In7GaSe8 (R3m) was studied in r2SCAN+rVV10, where its volume per atom equals 28.8 Å³/atom.
Within r2SCAN, TiSiO4 (100) (P-421m) (10.9-Å-thick slab) is found to have an electron affinity (EA) of 5.70 eV.
A Cl_S center (site 5 of 6) in HgZn5S6 (P3m1) (1 of 24 replaced) was studied in PBEsol, where its ΔE_sub equals 1.11 eV.
Within PBEsol, YScAs (P4/nmm) is found to have an incompressibility of 86 GPa.
Within LDA, ZrS2 (Fd-3m) (remark: doubtful: it includes the strain energy of another functional's geometry) is found to have a formation enthalpy of -1.73 eV atom⁻¹. In the lab, ZrS2 (P-3m1) shows a formation enthalpy of -135.3 kcal/mol (298 K).
Within r2SCAN+rVV10, the (101) surface of Mg2Pt4Pd2B (I4/mmm) (18.6 Å film) is found to have a surface energy of 2.02 J/m².
A neutral S_Se center in Ba3SSe2 (P-3m1) (24-atom host supercell, chemical potentials taken from the elemental phases) was studied in SevenNet-l3i5 (machine-learned potential), where its formation energy equals -0.04 eV.
La3Ru2Cu4 (C2/m) was studied in r2SCAN+SOC, where its volume per atom equals 20.8 Å³/atom.
Within MS0, Ti2HgBr4 (010) (C2/m) (6.9-Å-thick slab) is found to have an electron affinity (EA) of 3.75 eV.
A Bi_Ca center (12-fold site) in Ca2AsH (Cmcm) (1 of 16 replaced) was studied in optB88-vdW (remark: doubtful: it includes the strain energy of another functional's geometry), where its ΔE_sub equals 2.97 eV.
Within vdW-DF2, Np2Ni2In (100) (P4/mbm) (7.0-Å-thick slab) (remark: not the ground state) is found to have an electron work function of 3.55 eV.
Within HSE06, the (11-20) surface of In3Al2N2P3 (R3m) (3.8 Å film) is found to have a calculated smallest direct gap of 2.802 eV.
A neutral Ga-on-P antisite (site 3 of 8) in Ga3AlP4 (P3m1) (48-atom cell) was studied in r2SCAN (remark: doubtful), where its total magnetization of the cell equals 0.127 μB and its largest atomic spin magnetic moment equals 0.016 μB.
Sr2AgCu3As4 (C222) was studied in HISS, where its density of states within about 0.4 eV of the Fermi energy equals 0.224 states/eV per atom.
Hf2Nb2TaTi3C8 (P1) was studied in r2SCAN, where its D_calc equals 8.990 g/cm^3, its mean nearest-neighbour (NN) spacing equals 2.207 Å, its lattice constant a equals 5.461 Å, its b equals 6.317 Å, its lattice constant c equals 6.319 Å and its average bond length from Ti to its 6 closest atoms equals 2.207 Å.
Mg8ScPt6 (R-3) was studied in rMS-RPBEl, where its calculated energy band gap equals 0.00 eV.
Within N12, Ge substituting for In (next to 6 Pd) in Y2PtPd3In2 (P3m1) (1 in 8) is found to have a density of states within about 0.4 eV of the Fermi energy of 0.556 states/eV per atom.
The (001) surface of La3GeS2 (Immm) (12.5 Å film) was studied in r2SCAN, where its density of states within about 0.2 eV of the Fermi energy equals 0.346 states/eV per atom.
Within LDA, U2SbN2 (P-3m1) is found to have a total magnetic moment per atom of 0.53 μB per atom.
Nb2Sn3S7Se3 (Cm) was studied in LDA (remark: doubtful: the gap is so narrow that the bands may be crossed or inverted), where its calculated energy band gap equals 0.04 eV.
The (100) surface of Ca2PdH4 (I4/mmm) (8.8 Å film) was studied in PBEsol, where its surface energy equals 1.08 J/m².
Within MS-B86bl, Sc3Se2S (Immm) is found to have a density of states within about 0.2 eV of the Fermi energy of 0.507 states/eV per atom.
CoAu2AgIn (P3m1) was studied in r2SCAN, where its volume per atom equals 18.9 Å³/atom.
Within SevenNet-0 (machine-learned potential), a neutral Ni-on-Ti antisite in TiNiCu4Al2 (Pmmm) (32-atom cell, from the pure elements) (remark: doubtful: it relaxed to a cell whose proportions differ from the given one's by over 8%) is found to have a formation energy of 0.23 eV.